Simulation summary

When MoOCl₄* + AlH₃* → AlH₃Cl* + MoOCl₃* on Mo(110) is calculated with harmonic transition-state theory on optB88-vdW//rev-vdW-DF2 (remark: the same calculation in rev-vdW-DF2 missed its lab check on barriers; the barrier may be far too high, as the path may not begin at the reactant's lowest pose; only an estimate, as no saddle converged), the log10(kf/s⁻¹) at 200 °C, per site at unit coverages is 4.7, the log10(kf/s⁻¹) at 300 °C, per site at unit coverages is 5.9 and the log10(kf/s⁻¹) at 400 °C, per site at unit coverages is 6.8.